DFT results

Task: estimate the r2SCAN meta-GGA result for U2Ir3Al (R-3m).
Answer: magnetic moment 0.59 μB/atom

Task: estimate the r2SCAN meta-GGA result for orthorhombic Ag3Ba4In (Pmm2, #25).
Answer: magnetic moment 0.00 μB/atom

Q: What does HSEsol give for zinc-blende AlP (F-43m)?
A: The magnetic moment is 0.00 μB/atom.

Task: estimate the r2SCAN meta-GGA result for hexagonal Ge3Hf2Ti3 (P63/mcm, #193).
Answer: magnetic moment 0.00 μB/atom

Task: estimate the r2SCAN meta-GGA result for monoclinic K2O7Si2Zr (P21/c, #14).
Answer: magnetic moment 0.00 μB/atom

Q: What does r2SCAN meta-GGA give for CsCl-type BeTi?
A: The magnetic moment is 0.00 μB/atom.

Q: What does HSE06 hybrid DFT give for Rb2SiS3 (C2/m)?
A: The magnetic moment is 0.00 μB/atom.

Q: What does r2SCAN meta-GGA give for orthorhombic InK3P2 (Ibam, #72)?
A: The magnetic moment is 0.00 μB/atom.

Q: What does r2SCAN+rVV10 give for cubic copper (Fm-3m, #225)?
A: The magnetic moment is 0.00 μB/atom.

Q: What does r2SCAN meta-GGA give for monoclinic CuPdRbSe5 (P21/m, #11)?
A: The magnetic moment is 0.00 μB/atom.

Task: estimate the r2SCAN meta-GGA result for WMn2B4 (Immm).
Answer: magnetic moment 0.60 μB/atom

Q: What does r2SCAN meta-GGA give for orthorhombic AgCu4Sr (Cmmm, #65)?
A: The magnetic moment is 0.00 μB/atom.